formula & functional & remark & energy per atom to add monolayer 1 from the unstrained bulk metal (negative if it wets) [eV] & energy per atom to add monolayer 2 from the unstrained bulk metal [eV] & energy per atom to add monolayer 3 from the unstrained bulk metal [eV] & change in surface energy from the first monolayer, against the bulk metal [J/m²] & binding energy per atom of the first monolayer against free atoms (positive if bound) [eV] & energy per atom to bury the first monolayer under the substrate's top layer [eV] \\
\hline
pseudomorphic Al on Pd(100) & DFT (PBEsol) & the same calculation in r2SCAN+rVV10 missed its lab check on wetting & -1.29 & -0.22 & -0.01 & -2.74 & 5.09 & -1.21 \\